DFT results

Task: estimate the MACE-MPA-0 (machine-learned potential) result for Y₂BiSbO₇ in No. 74.
Answer: ΔE_f -2.5 eV per atom

Task: estimate the LDA result for MgZnO₂ in No. 2.
Answer: ΔE_f -2.4 eV per atom

Task: estimate the LDA result for Ge2As2STe4 in Cm.
Answer: ΔE_f 0.0 eV per atom

Q: What does LAK give for HfZrC₂ in No. 123?
A: The ΔE_f is -1.0 eV per atom.

Task: estimate the PET-OMat-S+D3(BJ) (machine-learned potential) result for Bi5SbSe2Te7 in P3m1.
Answer: ΔE_f -0.2 eV per atom

Q: What does PBE give for Cr₃FeCo₃B₇ in No. 63?
A: The ΔE_f is -0.3 eV per atom.

Task: estimate the PBE result for TaNiGe₂Si₂ in No. 22.
Answer: ΔE_f 0.0 eV per atom

Q: What does vdW-DF2 give for TaNbS₂Se₂ in No. 156 (remark: doubtful: it includes the strain energy of another functional's geometry)?
A: The ΔE_f is -0.9 eV per atom.

Task: estimate the LDA result for SrCaF₄ in No. 166 (remark: doubtful: it includes the strain energy of another functional's geometry).
Answer: ΔE_f -4.2 eV per atom

Q: What does RPBE give for ZrSiC₂ in No. 156 (remark: doubtful: it includes the strain energy of another functional's geometry)?
A: The ΔE_f is 0.0 eV per atom.

Task: estimate the LDA result for SnGeSb₄S₈ in No. 8 (remark: doubtful: it includes the strain energy of another functional's geometry).
Answer: ΔE_f -0.3 eV per atom

Task: estimate the LDA result for Mn₂NiCo in No. 25 (remark: doubtful: it includes the strain energy of another functional's geometry).
Answer: ΔE_f 0.0 eV per atom